{"formula": "La2RhSn4", "sg": "Amm2", "case": "(110) surface, 8.1 Å film", "xc": "r2SCAN", "vacuum work function [eV]": 3.56}
{"formula": "ScNiGe", "sg": "Pnma", "case": "(010) surface, 4.0 Å film", "xc": "PBEsol", "remark": "doubtful", "vacuum work function [eV]": 4.14}
{"formula": "MoPt2Si3", "sg": "Pmc21", "case": "Mn_Pt (5-fold site), doped with 25% manganese", "xc": "HSE06", "average DOS within approximately ±0.4 eV of the Fermi level [states/eV per atom]": 0.192, "degree of spin polarisation around E_F [%]": -25.16, "net spin magnetization integrated over the cell [μ_B]": 3.195, "maximum atom-resolved spin moment [μ_B]": 3.644}
{"formula": "YFe4As2", "sg": "P42/mnm", "xc": "r2SCAN", "remark": "doubtful", "cell volume per atom [Å^3/atom]": 15.2}
{"formula": "(110) LiAuS2 surface", "sg": "C2/m", "case": "film thickness 12.6 Å", "xc": "HSE06", "surface formation energy [J m-2]": 0.54}
{"formula": "Y5Au4Al", "sg": "P4/mmm", "case": "(101) surface, 7.0 Å film", "xc": "r2SCAN", "surface formation energy [J m-2]": 1.33}
{"formula": "Hf3S2SeTe3", "sg": "R3", "case": "2D form, 2L", "xc": "rev-vdW-DF2", "vacuum work function [eV]": 4.88}
{"formula": "Ba2WO5", "sg": "Pnma", "case": "Sr substituting for Ba (site 1 of 2), 1 in 8", "xc": "r2SCAN", "lattice parameter a [Å]": 7.415, "lattice parameter b [Å]": 5.720, "c [Å]": 11.41, "mean distance between the dopant and its 10 nearest neighbours [Å]": 2.784, "relative change in volume per atom [%]": -1.413}
{"formula": "LaNi8P2", "sg": "C2/m", "case": "neutral V_Ni (next to 9 Ni and 2 P), calculated in a cell of 33 atoms", "xc": "r²SCAN+rVV10", "average DOS within approximately ±0.4 eV of the Fermi level [states/eV per atom]": 0.746}
{"formula": "Hf2TiTe6", "sg": "R-3", "case": "2D form, 2L", "xc": "r²SCAN+D3(BJ)-ATM+SOC", "remark": "doubtful: the k-mesh, or the interpolation on it, may be too coarse", "average DOS within approximately ±0.2 eV of the Fermi level [states/eV per atom]": 0.348}
{"formula": "(010) Rb2LiAs surface", "sg": "Cmcm", "case": "film thickness 8.2 Å", "xc": "PBEsol", "average nearest-neighbour interatomic distance [Å]": 2.822, "z_max − z_min of the slab's atomic positions [Å]": 7.555, "minimum nearest-neighbour distance [Å]": 2.384}
{"formula": "MnN", "sg": "I4/mmm", "xc": "v2-sregTM", "average DOS within approximately ±0.4 eV of the Fermi level [states/eV per atom]": 0.422, "maximum atom-resolved spin moment [μ_B]": 3.119, "experimental value": "MnN (θ, tetragonally distorted rocksalt, I4/mmm): ordered moment 3.3 μB (for Mn, 298 K, neutron powder diffraction)"}
{"formula": "Hf2Ge", "sg": "I4/mcm", "case": "Pb_Ge, 1 in every 8 substituted", "xc": "r2SCAN", "average DOS within approximately ±0.4 eV of the Fermi level [states/eV per atom]": 0.384}
{"formula": "YAu2Si2", "sg": "I4/mmm", "case": "In_Si, 1 in every 10 substituted", "xc": "TM", "average DOS within approximately ±0.4 eV of the Fermi level [states/eV per atom]": 0.266}
{"formula": "Ba3Nb4O12", "sg": "Im-3m", "case": "neutral V_O, calculated in a cell of 38 atoms", "xc": "PBEsol", "remark": "doubtful", "average DOS within approximately ±0.4 eV of the Fermi level [states/eV per atom]": 0.255}
{"formula": "Au2Ga2Sb", "sg": "P63/mmc", "case": "neutral Au-on-Sb antisite, 30-atom cell, from the pure elements", "xc": "LDA", "remark": "doubtful: it includes the strain energy of another functional's geometry", "formation energy [eV]": 0.45}